Computed values

1. zincblende GaAs [No. 216], N–vacancy complex (N$_{As}$–Vac$_{Ga}$), charge -3, atom: As with 3 Ga at 2.41 to 2.42 Å, 2.2 Å from the defect: HSE06 ΔSCF on r2SCAN geometries (remark: such values missed their lab check; one k-point can split like atoms by about 0.3 eV) change in arsenic 3d binding energy from its perfect-crystal value -1.37 eV
2. 4H-SiC [P63mc], As on Si's site next to interstitial N, 4H polytype, charge 0, on the Si site with 4 C at 1.89 to 1.90 Å, atom: As with 4 C at 1.88 to 1.93 Å, part of the defect: PBEsol ΔSCF on r2SCAN geometries (remark: such values missed their lab check) As 3d core-level shift with respect to As_Si in the +1 charge state -0.75 eV
3. α-Al$_2$O$_3$ [No. 167], As atom occupying an O lattice site, charge +1, atom: As with 1 O at 1.98 Å and 3 Al at 2.21 to 2.27 Å, part of the defect: PBEsol ΔSCF on r2SCAN geometries (remark: such values missed their lab check) As 3d core-level shift with respect to As_Al in the +2 charge state -4.85 eV
4. Al$_2$O$_3$ on GaAs(001) (As-term.), As atom (bonded to 1 Al at 2.41 Å, 2 Ga at 2.51 to 2.53 Å and 1 As at 2.53 Å; 1.1 Å into the GaAs from the interface) in a stack: PBEsol ΔSCF on HSE06 geometries (remark: atoms' shifts narrowly missed their lab check; one small model of the interface) As 3d CLS vs. mean BE inside GaAs 0.38 eV, As 3d XPS shift (initial-state part, referenced to the average peak position inside the GaAs) 0.32 eV, screening contribution to the As 3d binding energy shift relative to the average in the GaAs interior 0.06 eV
5. zincblende BAs, antisite As on the B sublattice, charge 0, atom: As with 3 B at 2.05 Å and 1 As at 2.40 Å, bonded to the defect's own As: HSE06 ΔSCF on r2SCAN geometries (remark: such values missed their lab check; less sure, as charge may have moved towards the hole) change in arsenic 3d binding energy from its perfect-crystal value -0.04 eV
6. C [Fd-3m], As on C's site next to a vacancy of C, charge -1, atom: As with 6 C at 1.99 Å, part of the defect: HSE06 ΔSCF on r2SCAN geometries (remark: such values missed their lab check) As 3d core-level shift with respect to As_C in the +1 charge state -3.18 eV
7. Al$_2$O$_3$ on In$_{0.5}$Ga$_{0.5}$As(001) (As-term.), As atom (bonded to 2 Al at 2.47 to 2.51 Å, 1 In at 2.66 Å and 1 Ga at 2.70 Å; 0.6 Å into the In0.5Ga0.5As from the interface) in a stack: HSE06 ΔSCF (remark: atoms' shifts narrowly missed their lab check; one small model of the interface; the alloy is an ordered stand-in) As 3d CLS vs. mean BE inside In$_{0.5}$Ga$_{0.5}$As 0.57 eV
8. alpha-quartz SiO$_2$ [No. 154], As–Hf complex (As$_{Si}$–Hf$_{Si}$), charge +1, atom: As with 4 O at 1.67 to 1.68 Å, part of the defect: r2SCAN ΔSCF (remark: such values missed their lab check) As 3d core-level shift with respect to As_Si in the +1 charge state -0.33 eV, As 3d initial-state CLS vs. As_Si (q = +1) -0.29 eV, As 3d XPS shift due to final-state effects (referenced to arsenic substituting for silicon in the +1 charge state) -0.04 eV
9. B3 AlAs, O atom occupying an As lattice site, charge +1, atom: As with 4 Al at 2.39 to 2.49 Å, 4.6 Å from the defect: r2SCAN ΔSCF (remark: such values missed their lab check) change in arsenic 3d binding energy from its perfect-crystal value 0.50 eV, initial-state component of the arsenic 3d XPS chemical shift, referenced to the defect-free host 0.52 eV, final-state relaxation contribution to the As 3d BE shift from the perfect-lattice value -0.02 eV
10. diamond cubic Si [Fd-3m], As on Si's site next to a vacancy of Si, charge +1, atom: As with 3 Si at 2.41 Å, part of the defect: PBEsol ΔSCF on r2SCAN geometries (remark: such values missed their lab check; one k-point can split like atoms by about 0.3 eV) As 3d core-level shift with respect to As_Si in the +1 charge state -0.95 eV
11. α-Ge, As–H complex (As$_{Ge}$–H$_{i}$), at the measured lattice, charge 0, atom: As with 4 Ge at 2.47 to 3.05 Å, part of the defect: r2SCAN ΔSCF (remark: such values missed their lab check; one k-point can split like atoms by about 0.3 eV) As 3d core-level shift with respect to As_Ge in the +1 charge state -0.88 eV, As 3d initial-state CLS vs. As_Ge (q = +1) -0.93 eV, As 3d XPS shift due to final-state effects (referenced to arsenic substituting for germanium in the +1 charge state) 0.05 eV
12. rutile GeO$_2$, As–H complex (As$_{Ge}$–H$_{i}$), charge 0, atom: As with 6 O at 1.86 to 2.31 Å, part of the defect: r2SCAN ΔSCF (remark: such values missed their lab check) As 3d core-level shift with respect to As_Ge in the +1 charge state -2.39 eV, As 3d initial-state CLS vs. As_Ge (q = +1) -2.81 eV, As 3d XPS shift due to final-state effects (referenced to arsenic substituting for germanium in the +1 charge state) 0.42 eV